{"compound": "Ba1 Bi2 O6 Pd1", "space_group": "#146", "method": "r2SCAN", "theoretical density [g cm⁻³]": 7.617, "mean NN distance [Å]": 2.113, "lattice parameter a [Å]": 5.787, "c [Å]": 17.09, "average Ba-site bond length (6 nearest neighbors) [Å]": 2.762}
{"compound": "Al1 Ga2 In1 Sb4", "space_group": "#38", "system": "-2% biaxial strain in the (100) plane", "method": "HSE06", "calculated band gap E_g [eV]": 0.79}
{"compound": "Cu2 Y1 Zr1", "space_group": "#225", "method": "SevenNet-l3i5 (machine-learned potential)", "lowest q = 0 optical phonon frequency ν_opt (minus sign if imaginary) [cm-1]": 67.20}
{"compound": "Li1 Pt5", "space_group": "#12", "method": "PBEsol", "elastic Debye temperature θ_D [K]": 303.6}
{"compound": "Ag2 As1 P1 Sr2", "space_group": "#187", "system": "at 1 GPa", "method": "r2SCAN0", "calculated band gap E_g [eV]": 1.64}
{"compound": "Ba2Ga3Si", "space_group": "P6/mmm", "system": "-1% biaxial strain in the (11-20) plane", "method": "r2SCAN", "remark": "without LO-TO splitting", "highest phonon wavenumber at q = 0 (without LO–TO splitting) [cm-1]": 321}
{"compound": "Hf2ZrS4Te2", "space_group": "P3m1", "system": "at 2 GPa", "method": "rVV10", "lowest q = 0 optical phonon frequency ν_opt (minus sign if imaginary) [cm-1]": 23.86}
{"compound": "Hf3N4", "space_group": "C2/m", "system": "-1.5% biaxial strain in the (001) plane", "method": "r2SCAN", "remark": "without LO-TO splitting", "highest phonon wavenumber at q = 0 (without LO–TO splitting) [cm-1]": 777}